DFT-r2SCAN gives NiZrAs [P63/mmc, no. 194] an elastic stiffness coefficient c33 of 216.7 GPa, an elastic stiffness coefficient c44 of 85.26 GPa, a ν (Hill average) of 0.291, an aggregate compressional wave velocity VP of 5.870 km s⁻¹, an isotropic aggregate VS of 3.187 km s⁻¹ and a Debye characteristic temperature from elastic data of 420.3 K.
DFT-PBEsol predicts that ScV3Ru4 [P4/mmm] has an elastic stiffness coefficient c33 of 384.8 GPa, an elastic stiffness coefficient c44 of 92.91 GPa, a ν (Hill average) of 0.320, an aggregate compressional wave velocity VP of 6.402 km s⁻¹, an isotropic aggregate VS of 3.295 km s⁻¹ and a Debye characteristic temperature from elastic data of 459.1 K.
DFT-HSE06 gives PtNbGe [P63mc, no. 186] an elastic stiffness coefficient c33 of 219.7 GPa, an elastic stiffness coefficient c44 of 56.14 GPa, a ν (Hill average) of 0.363, an aggregate compressional wave velocity VP of 4.631 km s⁻¹, an isotropic aggregate VS of 2.147 km s⁻¹ and a Debye characteristic temperature from elastic data of 285.8 K.
DFT-PBEsol gives ordered K0.5Na1.5Te [P-4m2, no. 115] an elastic stiffness coefficient c33 of 31.05 GPa, an elastic stiffness coefficient c44 of 6.60 GPa, a ν (Hill average) of 0.306, an aggregate compressional wave velocity VP of 3.182 km s⁻¹, an isotropic aggregate VS of 1.681 km s⁻¹ and a Debye characteristic temperature from elastic data of 171.0 K.
DFT-HSE06 gives ZnNiTe [P4/nmm, no. 129] an elastic stiffness coefficient c33 of 164.5 GPa, an elastic stiffness coefficient c44 of 32.50 GPa, a ν (Hill average) of 0.365, an aggregate compressional wave velocity VP of 3.943 km s⁻¹, an isotropic aggregate VS of 1.820 km s⁻¹ and a Debye characteristic temperature from elastic data of 235.8 K.
HSE06+D3(BJ) predicts that Nb2HfSe6 [P-31m, no. 162] has an elastic stiffness coefficient c33 of 80.28 GPa, an elastic stiffness coefficient c44 of 30.51 GPa and a ν (Hill average) of 0.186.
DFT-PBEsol gives Ga3CoLa [I4mm, no. 107] an elastic stiffness coefficient c33 of 137.4 GPa, an elastic stiffness coefficient c44 of 40.50 GPa, an isotropically averaged Drude plasma energy of 4.091 eV, a basal-plane Drude plasma energy ħω_p of 4.411 eV, a c-axis Drude plasma frequency of 3.361 eV and an orientationally averaged ρλ figure of merit of 11.53 10⁻¹⁶ Ω m².
DFT-r2SCAN gives NiWF6 [R-3] an elastic stiffness coefficient c33 of 99.81 GPa, an elastic stiffness coefficient c44 of 42.37 GPa, a highest spin magnetic moment among all atomic sites of 1.683 Bohr magnetons, a ν (Hill average) of 0.237, an aggregate compressional wave velocity VP of 3.407 km s⁻¹ and an isotropic aggregate VS of 2.001 km s⁻¹.